Heusler Co2FeSi, ruthenium at the iron position, 1 in 8 / DFT (PBEsol) / substitution energy: 1.18 eV
famatinite-type Cu3SbSe4 (100), 5.7 Å film / DFT (PBE) / work function: 5.02 eV
orthorhombic CoNi3Si8 (space group Pmmm), neutral cobalt self-interstitial, 24-atom cell, from the pure elements / LAK (remark: doubtful: it includes the strain energy of another functional's geometry) / defect formation energy: 0.65 eV
monoclinic ScTaS6 (space group Pm), nanosheet, 1 layer / DFT (r2SCAN) (remark: doubtful) / work function: 4.39 eV
cubic MoTi (space group Pm-3m) / DFT (PBEsol) / volume: 15.3 Å³/atom
monoclinic TiSi2O6 (space group C2/c) / DFT (PBE) / volume: 12.1 Å³/atom
monoclinic Au5Ag (space group C2/m) / DFT (LDA) / density of states within about 0.2 eV of the Fermi level: 0.269 states/eV per atom
monoclinic Ni3Ga4 (space group C2/m) / PET-OMat-S (machine-learned potential) / lowest optical phonon at the zone centre (negative if imaginary): 81.49 cm⁻¹